platinum palladium fluoride PtPdF$_5$ [C2/c], neutral Pt on the Pd site, 28-atom supercell | AM05 | density of states within about 0.4 eV of the Fermi level 0.449 states/eV per atom
intermetallic Pt$_3$Ni$_4$Al$_7$ [P4/mmm] | AM05 | density of states within about 0.4 eV of the Fermi level 0.415 states/eV per atom
intermetallic V$_3$Fe [P4/mmm] | OFR2 | density of states within about 0.4 eV of the Fermi level 0.774 states/eV per atom
intermetallic HfRhCuZn [F$\bar{4}$3m], Nb substitutional on Hf, 1 in every 8 substituted | DFT-PBEsol | density of states within about 0.4 eV of the Fermi level 0.651 states/eV per atom
hafnium zinc aluminum nitride Hf$_4$ZnAlN$_2$ [P$\bar{6}$m2], neutral N vacancy, 32-atom supercell | DFT-HSE06 | density of states within about 0.4 eV of the Fermi level 0.331 states/eV per atom
tricopper silicide (Cu$_3$Si) [Pmmn] | DFT (LDA) | density of states within about 0.4 eV of the Fermi level 0.259 states/eV per atom
sederholmite (nickel selenide) | vdW-DF3-opt1 | density of states within about 0.4 eV of the Fermi level 0.694 states/eV per atom
Pt2NiCu9 [Cmmm], neutral Ni-on-Cu antisite (site 2 of 4), 24-atom cell | rMS-RPBEl | density of states within about 0.4 eV of the Fermi level 0.708 states/eV per atom